Simulation summary

PdNi5Te6Se2 (R3m) by r2SCAN => ΔEf -0.26 eV atom⁻¹
TaWReS6 (Cm), 2D sheet, 2 layers by HSE12s+SOC => theoretical Eg (direct) 1.407 eV
Mg2Ir5B2Ge (P4/mbm), Ga at the Ge position (Ga_Ge), 1 in 4 by PBEsol => density of electronic states g(E) within roughly 0.4 eV on either side of the Fermi level 0.180 states/eV per atom
In2Ga3P2Sb3 (Cm), neutral Ga-on-In antisite (next to 2 P and 2 Sb), 30-atom cell, from the pure elements by SevenNet-0+D3(BJ) (machine-learned potential) => formation energy E_f -0.20 eV
ordered Mg0.5Zn0.5Te (Pnma) by HSE06 => mean atomic volume 36.5 A^3/atom
NbVGe2Sb2 (P4mm), Ti substituting for Nb, 1 in 4 by PBEsol => density of electronic states g(E) within roughly 0.4 eV on either side of the Fermi level 0.363 states/eV per atom
(110) Ca3Mg2Al surface (P4/mmm), 10.8 Å film by mTASK => WF 2.54 eV
FeIr3Ga2 (P4/mmm) by PBEsol => density of electronic states g(E) within roughly 0.2 eV on either side of the Fermi level 0.481 states/eV per atom, DOS spin polarization near EF -49.17 %, isotropic shear modulus μ (Hill approximation) 82.43 GPa, VRH-averaged elastic modulus E 222.9 GPa, C11 315.1 GPa, C12 211.8 GPa